Simulation summary

r²SCAN with spin–orbit coupling run on Rb2PtS2 [Immm, #71] finished: spin-splitting energy ΔE (VB) = 0.00 meV, valence-band spin-splitting coefficient α = 0.00 eV Å, energy separation of the spin-split conduction bands = 0.00 meV, spin-splitting coefficient αCB = 0.00 eV Å
r²SCAN with spin–orbit coupling run on La3BiS6 [R-3] finished: spin-splitting energy ΔE (VB) = 0.00 meV, valence-band spin-splitting coefficient α = 0.00 eV Å, energy separation of the spin-split conduction bands = 0.00 meV, spin-splitting coefficient αCB = 0.00 eV Å
r²SCAN with spin–orbit coupling run on Cs3ScV2O8 [P-3m1] finished: spin-splitting energy ΔE (VB) = 0.00 meV, valence-band spin-splitting coefficient α = 0.00 eV Å, energy separation of the spin-split conduction bands = 0.00 meV, spin-splitting coefficient αCB = 0.00 eV Å
r²SCAN with spin–orbit coupling run on Y2Hf2O5S2 [I4/mmm, #139] finished: spin-splitting energy ΔE (VB) = 0.00 meV, valence-band spin-splitting coefficient α = 0.00 eV Å, energy separation of the spin-split conduction bands = 0.00 meV, spin-splitting coefficient αCB = 0.00 eV Å
r²SCAN with spin–orbit coupling run on Sr2SnAsP [P21/m, #11] finished: spin-splitting energy ΔE (VB) = 0.00 meV, valence-band spin-splitting coefficient α = 0.00 eV Å, energy separation of the spin-split conduction bands = 0.00 meV, spin-splitting coefficient αCB = 0.00 eV Å
r²SCAN with spin–orbit coupling run on Rb3Cu3P2 [R-3m, #166] finished: spin-splitting energy ΔE (VB) = 0.00 meV, valence-band spin-splitting coefficient α = 0.00 eV Å, energy separation of the spin-split conduction bands = 0.00 meV, spin-splitting coefficient αCB = 0.00 eV Å
r²SCAN with spin–orbit coupling run on Ag6ClF7 [R3, #146] finished: spin-splitting energy ΔE (VB) = 57 meV, energy separation of the spin-split conduction bands = 56 meV
r²SCAN with spin–orbit coupling run on β-SnF2 [P212121, #19] finished: spin-splitting energy ΔE (VB) = 0.00 meV, energy separation of the spin-split conduction bands = 0.00 meV
r²SCAN with spin–orbit coupling run on Ba2SI2 [R-3m, #166] finished: spin-splitting energy ΔE (VB) = 0.00 meV, valence-band spin-splitting coefficient α = 0.00 eV Å, energy separation of the spin-split conduction bands = 0.00 meV, spin-splitting coefficient αCB = 0.00 eV Å
r²SCAN with spin–orbit coupling run on CsIF6 [R-3] finished: spin-splitting energy ΔE (VB) = 0.00 meV, valence-band spin-splitting coefficient α = 0.00 eV Å, energy separation of the spin-split conduction bands = 0.00 meV, spin-splitting coefficient αCB = 0.00 eV Å
r²SCAN with spin–orbit coupling run on Rb2Ga4O7 [P-31m, #162] finished: spin-splitting energy ΔE (VB) = 0.00 meV, valence-band spin-splitting coefficient α = 0.00 eV Å, energy separation of the spin-split conduction bands = 0.00 meV, spin-splitting coefficient αCB = 0.00 eV Å
r²SCAN with spin–orbit coupling run on C20H10F10 [P-1, #2] finished: spin-splitting energy ΔE (VB) = 0.00 meV, valence-band spin-splitting coefficient α = 0.00 eV Å, energy separation of the spin-split conduction bands = 0.00 meV, spin-splitting coefficient αCB = 0.00 eV Å